LaSc<sub>2</sub>O<sub>4</sub> in I4<sub>1</sub>/amd | optB88-vdW | DOS within ~0.4 eV of E<sub>F</sub> 0.432 states/eV per atom
Ge<sub>2</sub>Bi<sub>2</sub>S<sub>5</sub> in P-3m1, sheet, 1 layer | r2SCAN+rVV10 | EA 5.03 eV
CdHg3Sn2Si2P8 in C2 | PET-MAD-S 1.6 (machine-learned potential) | bulk elastic modulus 68 GPa
Mg2Ge in P-62m | MS-B86bl (remark: doubtful: it includes the strain energy of another functional's geometry) | formation enthalpy -0.22 eV per atom [experimental value: Mg2Ge (Fm-3m): formation enthalpy -115 kJ/mol]
Nb2Co3Cu in R-3m | DFT-r2SCAN (remark: doubtful: a missing or small moment may come from starting with too little spin, or none) | DOS within ~0.4 eV of E<sub>F</sub> 1.325 states/eV per atom
PbRu<sub>2</sub>O<sub>6</sub> in P-31m | r2SCAN+rVV10 | mean atomic volume 13.0 Å³/atom
InGa<sub>2</sub>P<sub>2</sub>Sb in Cm | DFT-PBEsol | calculated band gap E<sub>g</sub> 0.39 eV
InAl<sub>2</sub>BP<sub>4</sub> in R3m, substitutional Ga on the Al site (GaAl) (site 1 of 2), 1 in 8 | OFR2 | substitutional energy 0.43 eV
Sn<sub>2</sub>GeS<sub>3</sub>Se<sub>3</sub> in P3m1, substitutional Br on the S site (BrS) (site 2 of 3), 1 in 12 | r2SCAN+D3(BJ) | calculated max. energy gap near E<sub>F</sub> 0.577 eV | calculated ε(lowest unoccupied) − ε(highest occupied) 0.000 eV
SnAg<sub>2</sub>BeS<sub>4</sub> in I-4, (100) face, 14.1 Å thick layer | MS0 | calculated band gap E<sub>g</sub> 1.75 eV
CaTa<sub>3</sub>O<sub>8</sub> in Cm | DFT-PBEsol | DOS within ~0.4 eV of E<sub>F</sub> 0.260 states/eV per atom
Mg<sub>3</sub>SeS<sub>2</sub> in Pm | DFT-PBEsol | mean atomic volume 23.7 Å³/atom
(001) Ta<sub>3</sub>Al<sub>2</sub>C surface in P4<sub>1</sub>32, 3.5 Å film | r2SCAN+SOC | WF 3.98 eV
CaMnRuSi<sub>2</sub> in I-4m2, substitutional Ge on the Si site (GeSi), 1 in 10 | DFT-PBEsol | DOS within ~0.4 eV of E<sub>F</sub> 0.521 states/eV per atom | degree of spin polarisation around E<sub>F</sub> -7.56 % | total spin magnetic moment of the cell 11.73 μ_B | highest spin moment of any atom 2.464 μ_B
(11-20) ordered In<sub>0.25</sub>Ga<sub>0.75</sub>P<sub>0.25</sub>As<sub>0.75</sub> surface in R3m, 8.1 Å film | DFT-r2SCAN | E<sub>surf</sub> 0.63 J/m^2
Hf<sub>2</sub>TiSiC<sub>4</sub> in P3m1, substitutional Sc on the Ti site (ScTi), 1 in 4 | DFT-r2SCAN (remark: doubtful: the moment doesn't fit the electron count, so bands are partly filled on this k-mesh) | total spin magnetic moment of the cell 0.875 μ_B | highest spin moment of any atom 0.101 μ_B
CrFeSb<sub>4</sub> in P2/m | DFT-HSE06 | magnetic moment per atom 0.72 μB per atom
Sc<sub>3</sub>Cu<sub>2</sub>In in P4/mmm | DFT-r2SCAN | mean atomic volume 18.8 Å³/atom
CaTi<sub>2</sub>O<sub>4</sub> in Cmcm | DFT-HSE06 | formation enthalpy -3.07 eV per atom
CdZnTe2 in P1, Ga substituting for Zn (site 3 of 4), 1 in 8 | DFT-PBEsol | calculated max. energy gap near E<sub>F</sub> 0.567 eV | calculated ε(lowest unoccupied) − ε(highest occupied) 0.000 eV
reidite (ZrSiO4) in I41/a, In substituting for Si, 1 in 10 | MS0 | total spin magnetic moment of the cell 0.999 μ_B | highest spin moment of any atom 0.080 μ_B
stishovite (SiO2) in P42/mnm, V substituting for Si, 1 in 16 | DFT-r2SCAN | total spin magnetic moment of the cell 1 μ_B | highest spin moment of any atom 0.866 μ_B
Sc<sub>3</sub>Au<sub>3</sub>Zn<sub>2</sub>Sn in Amm2 | DFT-PBEsol (remark: doubtful: the cell and its end members may not have kept one structure) | energy of mixing ΔE<sub>mix</sub> (reference states: ScAuSn and ScAuZn, both in space group P-62m) -37.19 meV atom⁻¹
BaTaSe<sub>3</sub> in P6<sub>3</sub>/mmc, substitutional Sr on the Ba site (SrBa), 1 in 6 | DFT-PBEsol | substitutional energy 0.58 eV
Sr<sub>4</sub>Cd<sub>2</sub>Bi<sub>3</sub>Sb in Cm | MACE-MPA-0 (machine-learned potential) | bulk elastic modulus 26 GPa
Mg2SiO4 in Fd-3m, Bi substituting for Mg, 25% Bi | MS1 | total spin magnetic moment of the cell 1 μ_B | highest spin moment of any atom 0.338 μ_B
CaFeO<sub>2</sub>Cl in C2/m | DFT-HSE06 (remark: not the ground state) | magnetic moment per atom 1.00 μB per atom
ordered MgMo<sub>0.5</sub>W<sub>0.5</sub>N<sub>2</sub> in C2/m | DFT-r2SCAN | electron effective mass 0.61 m_e
BeSb2 in C2/c, Te substituting for Sb (site 2 of 5), 1 in 32 | TASK | calculated max. energy gap near E<sub>F</sub> 0.336 eV | calculated ε(lowest unoccupied) − ε(highest occupied) 0.000 eV
(110) Sc<sub>4</sub>CoNi<sub>3</sub> surface in P4/mmm, 4.4 Å film | DFT-PBEsol | DOS within ~0.2 eV of E<sub>F</sub> 0.830 states/eV per atom | highest spin moment of any atom 0.000 μ_B
Co4B3 in C2/c | DFT-r2SCAN | unit-cell parameter a 6.299 angstrom | b 4.932 angstrom | lattice parameter c 7.509 angstrom
ordered GaTe<sub>0.25</sub>S<sub>0.75</sub> in Cm, substitutional Bi on the Te site (BiTe), 1 in 4 | GAM | calculated max. energy gap near E<sub>F</sub> 0.500 eV | calculated ε(lowest unoccupied) − ε(highest occupied) 0.000 eV